{"formula": "amorphous Si3N4 with 4.3 NH2 and 4.3 NH per nm²", "case": "reaction CF3COOH → O2CCF3* + H* (opening one of the surface's Si-N bonds), 1.16 nm² cell, gas at 10 Pa", "xc": "transition-state theory on ωB97M-V//r²SCAN+rVV10", "remark": "r2SCAN+rVV10 missed its lab check on sticking probabilities; its edge-sharing tetrahedra may be unusually reactive; one patch of a glass that a learned potential made; the slab has a lower form; with estimated vibrations", "Arrhenius activation energy of the reaction from the adsorbed state (250 °C) [eV]": 0.03, "log10 of the rate constant of the reaction from the adsorbed state in s⁻¹ (250 °C)": 12.2, "log10 of the reverse rate constant in s⁻¹ (250 °C)": 7.3, "log10 of the forward rate per site in s⁻¹, ignoring the reverse reaction (250 °C)": 4.3}
{"formula": "amorphous Ta2O5 with 4.7 OH per nm²", "case": "reaction OH* + Hacac → acac* + H2O (Hacac = acetylacetone (enol)), 1.27 nm² cell, gas at 10 Pa", "xc": "transition-state theory on r²SCAN+rVV10", "remark": "this method missed its lab check on sticking probabilities; one patch of a glass that a learned potential made; the slab has a lower form", "Arrhenius activation energy of the reaction from the adsorbed state (250 °C) [eV]": 0.24, "log10 of the prefactor of the reaction from the adsorbed state in s⁻¹ (250 °C)": 12.7, "log10 of the rate constant of the reaction from the adsorbed state in s⁻¹ (250 °C)": 10.4, "log10 of the reverse rate constant in s⁻¹ (250 °C)": 12.9, "log10 of the reaction probability per collision (250 °C)": 0.0}
{"formula": "clean (111) surface of copper", "case": "reaction C2H5* + H2 → C2H6 + H* at a full inhibitor layer of iodoethane (bound by EtI → C2H5* + I*; 2.7 per nm²), cell footprint 1.48 nm², gas pressure set to 10 Pa", "xc": "transition-state theory on r²SCAN+rVV10", "remark": "this method missed its lab check on layers' densities and losses", "Arrhenius activation energy of the reaction from the adsorbed state (250 °C) [eV]": 0.44, "log10 of the prefactor of the reaction from the adsorbed state in s⁻¹ (250 °C)": 10.0, "log10 of the rate constant of the reaction from the adsorbed state in s⁻¹ (250 °C)": 5.7, "log10 of the reverse rate constant in s⁻¹ (250 °C)": -4.3, "Arrhenius activation energy of desorption of the gaseous product (250 °C) [eV]": 0.26, "log10 of the prefactor of desorption of the gaseous product in s⁻¹ (250 °C)": 13.6}
{"formula": "methylated amorphous SiO2 (a model of SiOCH), with 2.8 Si-CH3 and 1.4 OH per nm²", "case": "reaction O-H* + MoF6 → O-MoF5* + HF, 1.45 nm² cell, gas at 10 Pa", "xc": "transition-state theory on ωB97M-V//r²SCAN+rVV10", "remark": "r2SCAN+rVV10 missed its lab check on sticking probabilities; one patch of a glass that a learned potential made; the slab may have a lower form", "Arrhenius activation energy of the reaction from the adsorbed state (250 °C) [eV]": 0.83, "log10 of the rate constant of the reaction from the adsorbed state in s⁻¹ (250 °C)": 2.9, "log10 of the reverse rate constant in s⁻¹ (250 °C)": 2.9, "log10 of the reaction probability per collision (250 °C)": -8.9}
{"formula": "amorphous Al2O3 with 7.2 OH per 100 Å² of surface", "case": "reaction O-H* + Mo(PhEt)2 → O-Mo(PhEt)(PhEt·H)* (Mo(PhEt)2 = bis(ethylbenzene)molybdenum), cell footprint 2.22 nm², gas pressure set to 10 Pa", "xc": "transition-state theory on r²SCAN+rVV10", "remark": "this method missed its lab check on sticking probabilities; a lower path may exist; one patch of a glass that a learned potential made; other bonds change too; the slab has a lower form", "Arrhenius activation energy of the reaction from the adsorbed state (250 °C) [eV]": 1.30, "log10 of the prefactor of the reaction from the adsorbed state in s⁻¹ (250 °C)": 12.0, "log10 of the rate constant of the reaction from the adsorbed state in s⁻¹ (250 °C)": -0.6, "log10 of the reverse rate constant in s⁻¹ (250 °C)": 2.8, "log10 of the forward rate per site in s⁻¹, ignoring the reverse reaction (250 °C)": -4.8}
{"formula": "clean (110) surface of tungsten", "case": "reaction Hf(NMe2)4 → C8H23HfN4* + H* (by C-H scission; Hf(NMe2)4 = tetrakis(dimethylamido)hafnium) at a full inhibitor layer of (diethylamino)trimethylsilane (bound by SiMe3(NEt2) → SiC7H18N* + ½ H2; 2.0 per nm²), less one molecule per cell,, cell footprint 1.48 nm², gas pressure set to 10 Pa", "xc": "transition-state theory on rev-vdW-DF2//r²SCAN+rVV10", "remark": "not checked against measurements; an unconfirmed saddle; with estimated vibrations", "Arrhenius activation energy of the reaction from the adsorbed state (250 °C) [eV]": 0.18, "log10 of the rate constant of the reaction from the adsorbed state in s⁻¹ (250 °C)": 11.4, "log10 of the reverse rate constant in s⁻¹ (250 °C)": 2.7, "log10 of the reaction probability per collision (250 °C)": 0.0}
{"formula": "amorphous MoO3 slab with a surface OH density of 4.1 per nm², modeling the native oxide on molybdenum", "case": "reaction O-H* + MoCl5 → O-MoCl4* + HCl at a full inhibitor layer of aniline (bound by aniline + OH* → C6H6N* + H2O; 2.7 per nm²), cell footprint 1.46 nm², gas pressure set to 10 Pa", "xc": "transition-state theory on r²SCAN+rVV10", "remark": "not checked against measurements; a higher saddle may lie on the way; a structure isn't fully relaxed; from a constrained structure, not a true saddle; one patch of a glass that a learned potential made; with estimated vibrations", "Arrhenius activation energy of the reaction from the adsorbed state (400 °C) [eV]": 0.61, "log10 of the prefactor of the reaction from the adsorbed state in s⁻¹ (400 °C)": 13.2, "log10 of the rate constant of the reaction from the adsorbed state in s⁻¹ (400 °C)": 8.6, "log10 of the reverse rate constant in s⁻¹ (400 °C)": 9.4, "log10 of the reaction probability per collision (400 °C)": -1.1}
{"formula": "amorphous HfO2 with 6.7 OH per 100 Å² of surface", "case": "reaction O-H* + MoO2Cl2 → O-MoO2Cl* + HCl at a full inhibitor layer of acetylacetone (enol) (bound by Hacac + OH* → C5H7O2* + H2O; 3.3 per nm²), cell footprint 1.19 nm², gas pressure set to 10 Pa", "xc": "transition-state theory on r²SCAN+rVV10", "remark": "not checked against measurements; from a constrained structure, not a true saddle; one patch of a glass that a learned potential made; with estimated vibrations", "Arrhenius activation energy of the reaction from the adsorbed state (400 °C) [eV]": 0.76, "log10 of the prefactor of the reaction from the adsorbed state in s⁻¹ (400 °C)": 11.7, "log10 of the rate constant of the reaction from the adsorbed state in s⁻¹ (400 °C)": 6.0, "log10 of the reverse rate constant in s⁻¹ (400 °C)": 9.5, "log10 of the reaction probability per collision (400 °C)": -6.5}
{"formula": "clean (0001) surface of ruthenium", "case": "reaction Ru(C6H6)(chd) → C12H13Ru* + H* (by C-H scission; Ru(C6H6)(chd) = (benzene)(1,3-cyclohexadiene)ruthenium), cell footprint 1.01 nm², gas pressure set to 10 Pa", "xc": "transition-state theory on optB88-vdW//r²SCAN+rVV10", "remark": "r2SCAN+rVV10 missed its lab check on sticking probabilities; crowded by its periodic images; the adsorbed molecule has a nearly broken bond", "Arrhenius activation energy of the reaction from the adsorbed state (250 °C) [eV]": 0.69, "log10 of the rate constant of the reaction from the adsorbed state in s⁻¹ (250 °C)": 8.2}
{"formula": "clean (110) surface of molybdenum", "case": "reaction MoO2Cl2 → MoO2Cl* + Cl* at a full inhibitor layer of aniline (bound by aniline → C6H6N* + ½ H2; 2.6 per nm²), less one molecule per cell,, cell footprint 1.54 nm², gas pressure set to 10 Pa", "xc": "transition-state theory on rev-vdW-DF2//r²SCAN+rVV10", "remark": "not checked against measurements; with estimated vibrations", "Arrhenius activation energy of the reaction from the adsorbed state (400 °C) [eV]": 0.20, "log10 of the rate constant of the reaction from the adsorbed state in s⁻¹ (400 °C)": 11.7, "log10 of the reverse rate constant in s⁻¹ (400 °C)": 12.3, "log10 of the forward rate per site in s⁻¹, ignoring the reverse reaction (400 °C)": 4.2}
{"formula": "dimerized Si(100)-(2×1) surface saturated with one H atom per dimer atom", "case": "reaction [C4H9O3P]H* + Ru(EtCp)2 → [C4H9O3P]Ru(EtCp)* + EtCpH (Ru(EtCp)2 = bis(ethylcyclopentadienyl)ruthenium) at a full inhibitor layer of butylphosphonic acid (bound by BuPO3H2 + H* → PC4H10O3* + H2; 5.1 per nm²), less one molecule per cell,, cell footprint 1.18 nm², gas pressure set to 10 Pa", "xc": "transition-state theory on optB88-vdW//r²SCAN+rVV10", "remark": "not checked against measurements; a higher saddle may lie on the way; with estimated vibrations", "Arrhenius activation energy of the reaction from the adsorbed state (250 °C) [eV]": 3.93, "log10 of the rate constant of the reaction from the adsorbed state in s⁻¹ (250 °C)": -26.8, "log10 of the reverse rate constant in s⁻¹ (250 °C)": -1.9, "log10 of the reaction probability per collision (250 °C)": -36.4}
{"formula": "clean NiSi(010) (Pnma setting, b the shortest axis)", "case": "reaction HfCl4 → HfCl3* + Cl* at a full inhibitor layer of aniline (bound by aniline → C6H6N* + H*; 2.7 per nm²), less one molecule per cell,, cell footprint 1.13 nm², gas pressure set to 10 Pa", "xc": "transition-state theory on optB88-vdW//r²SCAN+rVV10", "remark": "not checked against measurements; other bonds change too; the slab has a lower form; with estimated vibrations", "Arrhenius activation energy of the reaction from the adsorbed state (250 °C) [eV]": 0.34, "log10 of the rate constant of the reaction from the adsorbed state in s⁻¹ (250 °C)": 9.8, "log10 of the reverse rate constant in s⁻¹ (250 °C)": 12.5, "log10 of the forward rate per site in s⁻¹, ignoring the reverse reaction (250 °C)": 4.1}